According to HSE06 on r²SCAN geometries, the threading edge (a-type) dislocation in hexagonal zinc oxide (ZnO) (No. 186) (Burgers vector 1/3⟨11-20⟩, line along [0001], glide plane (1-100), core structure: 8 ring, dipole array with cores 18 Å apart) (remark: not checked against measurements) has a line energy (core and elastic parts) of 1.220 eV/Å.